Formula; Case; Theory; Remark; E_sol (from rutile TiO₂, releasing m-ZrO₂) [eV per Ti]; Size of the change in the vacuum-level discontinuity caused by doping [eV]
a free-standing (001) film of 6 cation layers cut from monoclinic (P21/c) ZrO2; 2×1 cell, bare, doped with 1 Ti for Zr per 54 Å² cell, dopants in the middle layers; r²SCAN+rVV10; not checked against measurements; 0.272; 0.06